First-principles data

Calculations on a surface W atom (bonded to 10 W, and to Hf of the adsorbate; 0.2 Å below the adsorbate-free surface's top heavy atom) beside intact adsorbed HfBr4 on adsorbate-free W(110) (adsorbed at an areal density of 0.88/nm²) with r2SCAN on r2SCAN+rVV10 geometries (remark: at best metastable, as a reacted form is lower) yield a ground-state partial charge on W from Bader analysis of -0.38 e and a Bader charge of W with the core hole (hole charge included) of -0.99 e.